Calculated properties

compound & space group & theory & remark & result \\
\hline
MgCd2Te3 (magnesium cadmium telluride) & Cc & HSE06 hybrid DFT & - & computed E_g (direct) 2.15 eV \\
LaZnGeH & P3m1 & r²SCAN+rVV10 & - & E_f -0.79 eV atom⁻¹ \\
Sr9Sn3N2 (strontium tin nitride) & P-3m1 & r2SCAN meta-GGA & - & maximum on-site magnetic moment 0.02 μB; magnetization 0.02 T; abs((N_↑ − N_↓)/(N_↑ + N_↓)) at E_F 25 % \\
In5SnSb3Te & P1 & HSEsol & - & magnetic moment 0.00 μ_B/atom \\
InSbS4 & P2/m & HSE06 hybrid DFT & - & computed E_g (direct) 1.48 eV; computed energy gap including spin-orbit interaction 1.12 eV \\
RbNa2CrO4 (rubidium sodium chromium oxide) & I-42m & r²SCAN+U, with HSE06's ε∞ & - & maximum thickness-extensional electromechanical coupling k_t² 2.9 %; maximum longitudinal piezoelectric voltage coefficient 143.2 mV m/N; (e31,f²/ε)_max 6.0 GPa; maximum thickness-shear mode (TSM) coupling k² 10.5 % \\
ScSbSe3 & R3m & r²SCAN+rVV10 & without LO-TO splitting & highest optical phonon frequency at Γ 273 1/cm \\
ordered CuAlTe1.5Se0.5 & C2 & r²SCAN+rVV10 & - & V/N 25.6 Å^3/atom \\